Task: estimate the r²SCAN result for Cr$_2$MnZnF$_8$ (100) (space group C2/m) (slab thickness = 6.8 Å) (remark: not the ground state).
Answer: E$_{vac}$ − E$_{VBM}$ 3.12 eV

Task: estimate the LDA result for In incorporated on the Ir sublattice in Ba$_2$IrO$_4$ (space group I4/mmm) (1 of 5 replaced) (remark: doubtful: it includes the strain energy of another functional's geometry).
Answer: substitution energy E$_{sub}$ -2.74 eV

Q: What does r²SCAN give for ScZrN2 (space group P4/mmm)?
A: The unit-cell parameter a is 3.214 Å and the c-axis length is 4.528 Å.

Task: estimate the GGA-PBEsol result for Ti2Pd3Ag (space group P4/mmm).
Answer: bulk modulus B$_0$ 160 GPa

Q: What does HSE12s give for a neutral native Ga interstitial in InGa$_4$AsSb$_4$ (space group R3m) (supercell size: 30 atoms)?
A: The electronic DOS in a window of about ±0.4 eV centered on the Fermi energy is 0.157 states/eV per atom.

Task: estimate the r2SCAN+D3(BJ) result for an isolated sheet of ScSe$_2$ (space group P$\bar{1}$) (3 monolayers).
Answer: E$_{vac}$ − E$_{VBM}$ 6.25 eV

Q: What does r²SCAN give for WRu$_3$Ge$_2$ (space group P4/mmm)?
A: The volume is 13.9 Å3/atom.

Task: estimate the r²SCAN result for Bi incorporated on the Ca sublattice in tetragonal CaWO$_4$ (doped with 12.5% bismuth).
Answer: unit-cell parameter a 5.254 Å, c-axis length 11.36 Å, average bond length at the dopant site (8 nearest neighbors) 2.451 Å and ΔV$_{atom}$/V$_{atom}$ 0.575 %

Task: estimate the rev-vdW-DF2 result for H incorporated on the N sublattice in theta-TaN (space group P$\bar{6}$m2) (doped with 5.56% hydrogen).
Answer: electronic DOS in a window of about ±0.4 eV centered on the Fermi energy 0.220 states/eV per atom

Task: estimate the r²SCAN result for YPt$_2$Al (10$\bar{1}$0) (space group P6$_3$/mmc) (slab thickness = 11.2 Å).
Answer: electronic DOS in a window of about ±0.2 eV centered on the Fermi energy 0.500 states/eV per atom

Task: estimate the GGA-PBEsol result for V2GaC (space group R3m).
Answer: volume 11.7 Å3/atom

Q: What does r²SCAN give for Pb incorporated on the Ge sublattice in Co$_5$Ge$_3$ (space group P6$_3$/mcm) (1 of 12 replaced)?
A: The substitution energy E$_{sub}$ is 1.84 eV.